Simulation summary

## PdTeS (space group Pca21)
PBEsol results
net magnetic moment: 0.00 μB/atom

## K2HfB6O12 (space group R-3)
r²SCAN results
density: 3.36 g/cm³
cohesive energy: 6.53 eV/atom